Relaxed structures from a DFT study of a free-standing (111) film of 5 cation layers cut from monoclinic (P21/c) Hf0.5Zr0.5O2; Hf and Zr in alternate planes, with 1 × (3 O replaced by 2 N) on each face per 49 Å² cell

They can include metastable forms, forms that only their symmetry keeps from distorting, and reference structures, such as a clean host or a free molecule. Many lattices were held, and may come from another functional. Learned potentials proposed many of the starting structures, and made any amorphous part.

A film (10 Hf, 4 N, 34 O and 10 Zr atoms), relaxed in r2SCAN+rVV10:
58
Lattice="7.2949 0 0 -3.1298 6.7151 0 0 0 27.1" pbc="T T F"
O 1.718 5.312 6.98
O -0.239 0.877 7.09
O 3.514 2.082 7.206
Zr 5.107 0.585 7.788
Zr 1.585 1.229 7.876
Hf 3.196 4.081 8.012
O 5.295 4.274 8.071
Hf -0.03 4.678 8.126
N 1.324 3.149 8.475
N -0.007 6.612 8.708
O 2.964 5.86 9.105
O 5.575 1.658 9.497
O 1.04 0.943 9.872
O 3.381 3.339 9.956
O -0.179 4.38 10.205
Zr 1.406 2.914 10.647
Zr 5.28 3.371 10.602
Hf 6.503 0.203 10.778
Hf -0.504 6.479 10.817
O -2.397 5.475 11.206
O 1.465 6.579 11.402
O -0.471 2.194 11.665
O 2.415 1.502 11.899
O 1.913 3.986 12.333
O 4.683 3.229 12.608
O -0.428 5.563 12.812
O 3.452 6.663 12.999
Zr 1.535 5.703 13.376
Zr -2.33 5.212 13.455
Hf 2.818 2.534 13.627
Hf 6.246 2.025 13.699
O 4.32 1.094 14.071
O 0.923 2.156 14.224
O 3.101 4.492 14.503
O -1.373 3.738 14.747
O -1.872 6.229 15.174
O 0.962 5.527 15.44
O 6.326 1.132 15.633
O 2.876 2.281 15.871
Zr 4.414 0.824 16.289
Zr 0.988 1.262 16.254
Hf -0.91 4.814 16.421
Hf 2.501 4.355 16.51
O 0.645 3.374 16.858
O 4.436 4.4 17.079
O 2.576 0.067 17.223
O 2.254 6.082 17.582
O 4.873 1.873 17.965
N 0.506 1.146 18.389
N -0.837 4.592 18.61
O 2.51 3.518 18.846
Zr 0.528 3.079 18.976
Zr 4.604 3.673 19.071
Hf -1.094 6.513 19.175
Hf 5.813 0.459 19.261
O 3.851 0.157 19.948
O 4.274 5.706 19.867
O 6.056 2.405 20.12

A film (10 Hf, 4 N, 34 O and 10 Zr atoms), relaxed in r2SCAN+rVV10:
58
Lattice="7.2949 0 0 -3.1298 6.7151 0 0 0 27.3" pbc="T T F"
O 6.735 1.09 7.021
O 3.846 2.331 7.32
O 1.684 5.393 7.251
N -2.027 4.941 7.717
Zr 4.959 0.789 7.903
Hf 3.249 4.113 8.036
Zr 0.837 0.246 8.112
Hf -0.02 4.663 8.214
O 1.335 3.109 8.503
O -0.074 6.65 8.818
O 3.311 6.149 9.084
O 5.463 1.716 9.691
O 3.368 3.576 10.002
O 1.037 0.943 10.054
N -0.218 4.361 10.264
Zr 1.424 2.956 10.658
Zr 5.292 3.424 10.82
Hf 6.498 0.276 10.992
Hf -0.507 6.436 10.992
O -2.433 5.528 11.431
O 1.484 6.48 11.474
O -0.477 2.173 11.842
O 2.521 1.559 11.954
O 1.865 3.967 12.467
O 4.699 3.268 12.809
O -0.447 5.663 12.988
O 3.41 6.673 13.19
Zr 1.535 5.68 13.523
Zr -2.343 5.238 13.647
Hf 2.8 2.527 13.73
Hf 6.24 2.042 13.881
O 4.317 1.101 14.214
O 0.934 2.106 14.361
O 3.088 4.479 14.645
O -1.323 3.777 14.9
O -1.909 6.227 15.375
O 0.966 5.533 15.59
O 6.32 1.181 15.813
O 2.872 2.28 16.031
Zr 4.41 0.828 16.439
Zr 0.996 1.273 16.426
Hf -0.903 4.823 16.598
Hf 2.507 4.352 16.659
O 0.655 3.384 17.023
O 4.442 4.377 17.234
O 2.584 0.068 17.391
O 2.267 6.082 17.729
O 4.86 1.862 18.132
N 0.512 1.15 18.554
N -0.837 4.592 18.777
O 2.511 3.52 19.022
Zr 0.531 3.082 19.144
Zr 4.604 3.663 19.23
Hf -1.093 6.513 19.344
Hf 5.812 0.453 19.418
O 4.276 5.708 20.024
O 3.856 0.143 20.113
O 6.056 2.4 20.279

A film (10 Hf, 4 N, 34 O and 10 Zr atoms), relaxed in r2SCAN+rVV10:
58
Lattice="7.2949 0 0 -3.1298 6.7151 0 0 0 27.1" pbc="T T F"
O -0.251 0.969 7.001
O 1.702 5.39 7.005
O 3.534 2.022 7.207
Zr 5.191 0.635 7.746
Zr 1.581 1.257 7.818
O -2.008 4.379 7.775
Hf 3.222 4.125 7.98
Hf -0.056 4.653 8.113
N 1.331 3.141 8.35
O -0.013 6.624 8.687
O 3.025 5.909 9.056
O 5.561 1.674 9.481
O 1.077 0.93 9.807
O 3.385 3.399 9.89
N -0.214 4.377 10.138
Zr 1.379 2.949 10.592
Zr 5.302 3.386 10.645
Hf 6.504 0.221 10.782
Hf -0.519 6.43 10.833
O -2.432 5.504 11.248
O 1.467 6.566 11.366
O -0.468 2.164 11.669
O 2.411 1.505 11.87
O 1.896 3.981 12.305
O 4.703 3.248 12.643
O -0.441 5.608 12.822
O 3.433 6.676 13.022
Zr 1.534 5.708 13.358
Zr -2.331 5.239 13.507
Hf 2.815 2.518 13.579
Hf 6.236 2.036 13.718
O 4.329 1.093 14.049
O 0.926 2.132 14.223
O 3.071 4.492 14.46
O -1.372 3.752 14.785
O -1.898 6.222 15.226
O 0.94 5.566 15.43
O 6.313 1.16 15.669
O 2.905 2.267 15.828
Zr 4.401 0.814 16.293
Zr 0.99 1.328 16.252
Hf 2.47 4.362 16.431
Hf -0.907 4.788 16.498
N 0.694 3.384 16.958
O 4.394 4.323 17.163
O 2.531 0.087 17.289
O 2.261 6.052 17.597
O 4.798 1.819 18.02
O 0.495 1.122 18.41
N -0.872 4.608 18.731
Zr 0.534 3.113 19.004
Zr 4.554 3.611 19.121
Hf -1.111 6.497 19.245
Hf 5.725 0.395 19.316
O 2.498 3.37 19.34
O 4.244 5.783 19.887
O 3.855 0.057 20.027
O 6.062 2.328 20.099
